Simulation summary

Compound  Space group  System  Functional  Remark  Result
TiFe₂In  P4/mmm  parallel spin alignment  HSE06 hybrid DFT  -  theoretical bandgap 0.00 eV
RuPt2PdSi4  Pm  -  SevenNet-l3i5 (machine-learned potential)  -  Hill-averaged shear modulus G_H 39.50 GPa; E_VRH 109.4 GPa; ν_H 0.385; longitudinal acoustic velocity (polycrystalline average) 4.641 km/s; shear sound speed (polycrystalline) 2.007 km/s; elastic Debye temperature θ_D 273.5 K
C₂N₂O₆S₂  C2/c  P = 1.5 GPa  HISS  -  theoretical minimum direct band gap 6.076 eV
Sr2CaGa2As4  C2/m  -3.6% biaxial strain in the (001) plane, other dimensions held  r2SCAN meta-GGA  doubtful: the gap is so narrow that the bands may be crossed or inverted  theoretical minimum direct band gap 0.131 eV
FePt4Co4  I4/mmm  -  PBEsol+DMFT  -  largest long-lived d-shell local moment in the paramagnetic state 2.421 μB; largest unscreened (instantaneous) d-shell local moment 2.721 μB
NbRhCoCu  F-43m  -  HSE06 hybrid DFT  without LO-TO splitting  highest optical phonon frequency at Γ 232 cm-1
Hf₄CoGa₃  Pmm2  -  PET-OMat-S (machine-learned potential)  -  formation energy from the elements -0.45 eV atom⁻¹
RhGa2Al6  P-62m  -  HSE06 hybrid DFT  -  bulk modulus K 91 GPa